Calculated properties

An O atom (neighbours Zn at 1.94 Å (which has 4 O), Zn at 1.96 Å (4 O), In at 2.10 Å (6 O); 3.28 Å from the defect) at an O vacancy holding one H (charge 0; as H on metal; the missing O was bonded to 2 In and 2 Zn; nearest metals In at 1.7 Å, In at 2.1 Å, Zn at 2.5 Å, Zn at 2.7 Å and Zn at 2.9 Å) in amorphous In-Ga-Zn oxide (In:Ga:Zn = 5:1:6) was studied in r²SCAN (remark: not checked against measurements; a learned potential made the glass; it may ionize in a larger cell; this form is never the stable one in HSE06), where its isotropic ¹⁷O hyperfine constant a<sub>iso</sub> equals -32.1 MHz, its smallest-magnitude principal component of the oxygen-17 hyperfine interaction equals -23.6 MHz, its ¹⁷O hyperfine tensor eigenvalue of second-largest magnitude equals -23.6 MHz and its ¹⁷O HFC tensor principal value of greatest magnitude equals -49.0 MHz.
An O atom (neighbours Ga at 1.83 Å (which has 4 O), Zn at 1.93 Å (4 O), In at 2.14 Å (4 O); 2.96 Å from the defect) at an O vacancy holding one H (charge 0; as H on metal; the missing O was bonded to 2 In and 2 Zn; nearest metals Zn at 1.7 Å, Zn at 1.8 Å, Ga at 2.7 Å, In at 2.7 Å and Ga at 3.3 Å) in amorphous InGaZnO<sub>4</sub> cooled from the melt at 270 K/ps was studied in HSE06 on r2SCAN geometries (remark: not checked against measurements; a learned potential made the glass; it may ionize in a larger cell; this form is never the stable one in HSE06), where its isotropic ¹⁷O hyperfine constant a<sub>iso</sub> equals -131 MHz, its smallest-magnitude principal component of the oxygen-17 hyperfine interaction equals -112 MHz, its ¹⁷O hyperfine tensor eigenvalue of second-largest magnitude equals -112 MHz and its ¹⁷O HFC tensor principal value of greatest magnitude equals -169 MHz.
An O atom (neighbours Ga at 1.84 Å (which has 4 O), Ga at 1.85 Å (3 O), Zn at 1.97 Å (4 O); 3.22 Å from the defect) at an O vacancy holding one H (charge 0; as H on metal; the missing O was bonded to 2 Ga and 1 Zn; nearest metals Ga at 1.8 Å, Ga at 1.9 Å, Zn at 2.1 Å, Zn at 3.5 Å and In at 3.7 Å) in amorphous In-Ga-Zn-O (In:Ga:Zn = 1:4:1) was studied in r²SCAN (remark: not checked against measurements; a learned potential made the glass; it may ionize in a larger cell; this form is never the stable one in HSE06), where its isotropic ¹⁷O hyperfine constant a<sub>iso</sub> equals -66.8 MHz, its smallest-magnitude principal component of the oxygen-17 hyperfine interaction equals -54.3 MHz, its ¹⁷O hyperfine tensor eigenvalue of second-largest magnitude equals -54.7 MHz and its ¹⁷O HFC tensor principal value of greatest magnitude equals -91.5 MHz.
Within LAK on r2SCAN geometries, an O atom (neighbours Ga at 1.86 Å (which has 5 O), Ga at 1.87 Å (3 O), Ga at 1.87 Å (4 O); 2.99 Å from the defect) at an O vacancy with one H 2.3 Å away (charge 0; as H on metal; the missing O was bonded to 3 Ga; the metals nearest to the vacant site are Ga at 1.8 Å, Ga at 2.0 Å, Ga at 2.2 Å, Ga at 3.1 Å and Zn at 3.4 Å) in amorphous Ga-Zn oxide (Ga:Zn = 5:1) (remark: not checked against measurements; a learned potential made the glass; this form is never the stable one in HSE06) is found to have an isotropic ¹⁷O hyperfine constant a<sub>iso</sub> of -52.2 MHz, a smallest-magnitude principal component of the oxygen-17 hyperfine interaction of -44.5 MHz, a ¹⁷O hyperfine tensor eigenvalue of second-largest magnitude of -44.9 MHz and a ¹⁷O HFC tensor principal value of greatest magnitude of -67.2 MHz.